crystal & symmetry & functional & remark & heat of formation [eV atom⁻¹] \\
\hline
Tl₂BaCd₂O₄ & C2/m & MS1 & - & -1.16 \\
SrPtCuZn & R3m & r2SCAN+D3(BJ)-ATM & - & -0.52 \\
MnVCo₆In₄ & C2/m & SevenNet-0 (machine-learned potential) & - & 0.04 \\
RuCu₂Al & Pmmm & r2SCAN+SOC & - & -0.25 \\
CsAgTe & P4/nmm & HSE06 & - & -0.74 \\
lithium orthoantimonate (Li₃SbO₄) & P4̄3n & AM05 & - & -1.63 \\
HgZn₃Se₃Te & P3m1 & PBEsol & - & -0.45 \\
Mg₃Rh₂Cu & P4/mmm & PBEsol & - & -0.31 \\
MgNi₂Al & P4/mmm & AM05 & - & -0.42 \\
NbSiP & P4/nmm & PET-MAD-S 1.6 (machine-learned potential) & - & -0.73 \\
ScPtP & P-6m2 & HSE06 & - & -1.40 \\
Nb5C2N3 & P-6m2 & LAK & - & -0.88 \\
Mg2CoSn & P63/mmc & PBEsol & - & -0.14 \\
GaAl₂B₂P₅ & R3m & PET-OMat-S (machine-learned potential) & - & -0.26 \\
KSnSe₂S & P1̄ & rev-vdW-DF2 & doubtful: it includes the strain energy of another functional's geometry & -0.67 \\
Al₃BN₂P₂ & P4̄m2 & HSE06 & doubtful: it includes the strain energy of another functional's geometry & -0.84 \\
tetradymite-type Sb₂SeTe₂ & R3̄m & rVV10 & - & -0.18 \\
LiAuAl₂S₄ & I4̄ & PET-MAD-S 1.6 (machine-learned potential) & - & -1.12 \\
Ca₂MgNSb & P4/mmm & SevenNet-0 (machine-learned potential) & - & -0.94 \\
Cd₂SiS₄ & I4̄2m & MACE-MPA-0+D3(BJ) (machine-learned potential) & - & -0.72 \\
AlB₄N₅ & R3m & WC & doubtful: it includes the strain energy of another functional's geometry & -1.38 \\
LiBa₂AgP₂ & P6̄m2 & LDA & - & -0.88 \\
chalcopyrite magnesium silicon phosphide & - & r2SCAN & - & -0.53 \\
In₄NPSbAs & I4̄ & r2SCAN+D4 & - & -0.19 \\
In₂Al₂N₃As & R3m & PBEsol+SOC & - & -0.44 \\
BaSr₃ZnAu & Pmm2 & MACE-MPA-0 (machine-learned potential) & - & -0.26 \\
Fe3CoNi2Zn2N2 & Fmmm & HSE06 & - & -0.13 \\
Nb2CN & Cmc21 & HSE06 & doubtful: it includes the strain energy of another functional's geometry & -0.77 \\
LaPtGeN & P4/nmm & r2SCAN & - & -1.06 \\
VGa & Cmmm & r2SCAN & - & -0.25 \\
CuSn2Sb & R-3m & LDA & - & 0.08 \\
IrRh₃ & P4/mmm & MS2 & doubtful: it includes the strain energy of another functional's geometry & 0.00 \\